| Compound | Space group | Method | Remark | Pugh ratio (K/G) | Longitudinal speed of sound [km s⁻¹] | Transverse sound velocity [km s⁻¹] | Average sound velocity [km s⁻¹] | Debye temperature (ΘD) [K] | Lower limit of lattice thermal conductivity [W/m-K] |
|---|---|---|---|---|---|---|---|---|---|
| SrCe2PN5 | I4/mcm, no. 140 | r²SCAN | - | 1.82 | 6.50 | 3.66 | 4.07 | 511 | 1.4 |
| Y7Fe2Se2 | Imm2, no. 44 | r²SCAN | metallic, and in good metals electrons carry most of the heat | 1.70 | 4.45 | 2.55 | 2.84 | 288 | 0.62 |